DFT results

According to r2SCAN+rVV10, Bi2NaSbO6 in #60 (nonmagnetic calculation) has a D_calc of 7.30 g/cm3 and a cohesive energy per atom of 4.20 eV per atom.

At the DFT (r2SCAN) level, the Ga8InRu3Ho3(100) surface in #221 shows a surface energy σ of 1.53 J m⁻².